Si: the Si(001) surface with 3 Al and 1 O added, structure 2afd05 by PBEsol -> ΔE vs. initial structure 0.03 eV